Simulation summary

Calculations on grain-boundary diffusion of N along the (11-23)[1-100] symmetric tilt boundary of hcp Ru with DFT (r2SCAN) (remark: this method missed its lab check) yield a segregation energy from the Ru lattice interior, most stable bulk site as reference (negative = stable segregation) of -1.54 eV.